DFT results

We ran rev-vdW-DF2 on the surface reaction CH3N(C)CH3_ads → CH3N(C)CH2_ads + H_ads on single-crystal Cu(111) (remark: not checked against measurements) and found that its energy of reaction with all species adsorbed separately is 1.12 eV.

When the gas-phase dissociative ionization e⁻ + [ZnBr2]2 → ZnBr2⁺ + ZnBr2 + 2 e⁻ is calculated with r²SCAN-D4//ωB97X-D3(BJ) (remark: not checked against measurements), the thermochemical threshold at 0 K is 11.31 eV.

We ran HSE06 on r²SCAN geometries on an O atom (neighbours Ga at 1.83 Å (which has 3 O), Ga at 1.85 Å (4 O), Zn at 1.92 Å (4 O); 2.79 Å from the defect) at an O vacancy (charge +1; the missing O was bonded to 1 Ga and 3 Zn; nearest metals Ga at 1.6 Å, Zn at 2.0 Å, Zn at 2.2 Å, Zn at 2.3 Å and Zn at 3.2 Å) in amorphous Ga-Zn oxide (Ga:Zn = 1:2) (remark: not checked against measurements; a learned potential made the glass; this form is never the stable one in HSE06) and found that its one-third of the trace of the ¹⁷O hyperfine tensor is -64.4 MHz, its ¹⁷O hyperfine coupling A_xx (smallest-magnitude principal value) is -56.1 MHz, its principal ¹⁷O hyperfine coupling constant of intermediate magnitude is -56.7 MHz and its ¹⁷O HFC tensor principal value of greatest magnitude is -80.4 MHz.

When the gas-phase dissociative ionization e⁻ + SnMe3(tBu) → SnMe3 + tBu⁺ + 2 e⁻ is calculated with ωB97M-V//ωB97X-D3(BJ) (remark: not checked against measurements), the thermochemical threshold at 0 K is 9.21 eV.